Computed values

[PBEsol] (112̄0)-oriented VMnRbBr₆ surface in No. 149, 10.0 Å film: net magnetic moment = 0.8 μB per atom
[r2SCAN] ZrCo2Al in Fm-3m: net magnetic moment = 0.3 μB per atom [experiment: saturation moment per atom = 0.152 μB (L2_1)]
[PBEsol] CdCo₄Si₃ in No. 146: net magnetic moment = 0.2 μB per atom
[PBEsol] CoIr₃ in No. 166: net magnetic moment = 0.4 μB per atom
[HSE12s] Fe₃B in No. 62: net magnetic moment = 2.0 μB per atom
[HISS] (100)-oriented FeRuLaP₂ surface in No. 119, 3.9 Å film: net magnetic moment = 0.6 μB per atom
[r2SCAN] GaAl₃InIrNd in No. 69 (remark: not the ground state): net magnetic moment = 0.5 μB per atom
[HSE06] CoPt3Ni3 in Imm2: net magnetic moment = 0.9 μB per atom
[HSE06] Cu₄Pd₄Mn, slab cut parallel to the (110) plane, about 11 Å thick (on the ordered crystal's own axes): net magnetic moment = 0.5 μB per atom
[r2SCAN+rVV10] (100)-oriented Pt₂CoW surface in No. 139, 3.8 Å film: net magnetic moment = 0.5 μB per atom
[LDA] MnV₂Br₆ in No. 12, 2D sheet, 2 layers (remark: not the ground state): net magnetic moment = 1.2 μB per atom
[optPBE-vdW] D019 Fe₃Ge: net magnetic moment = 1.5 μB per atom [experiment: saturation moment per atom = 1.43 μB (Ni3Sn type)]